Simulation summary

According to DFT-LDA, MgHf2Ni4Al (P-3m1) has a D(E) averaged from about 0.2 eV below to about 0.2 eV above EF of 0.627 states/eV per atom.
According to GGA-PBEsol, HfZr2MoC4 (C2/m) has a bulk modulus K of 269 GPa.
At the DFT-LDA level, YNbAsO (P4/nmm) shows a D(E) averaged from about 0.2 eV below to about 0.2 eV above EF of 0.550 states/eV per atom.
According to PET-MAD-S 1.6 (machine-learned potential), Fr8HfZrTe8 (Amm2) has a formation enthalpy of -1.18 eV per atom.